Simulation summary

| Compound | Theory | Remark | Result |
|---|---|---|---|
| gas-phase ion-pair formation e⁻ + MoO2MeCl → MoO2Cl⁻ + CH3⁺ + e⁻ | ωB97M-V//ωB97X-D3(BJ) | not checked against measurements; a ground state's spin is unsure | thermochemical threshold energy at 0 K 10.09 eV |
| Si3H8 on the silicon-terminated PtSi(011) surface, Miller index referred to axes b < a < c | optB88-vdW//rev-vdW-DF2 | the same calculation in rev-vdW-DF2 missed its lab check on binding energies | harmonic free energy of adsorption at 10 Pa (200 °C) 0.63 eV; harmonic free energy of adsorption at 10 Pa (300 °C) 0.87 eV; harmonic free energy of adsorption at 10 Pa (400 °C) 1.11 eV |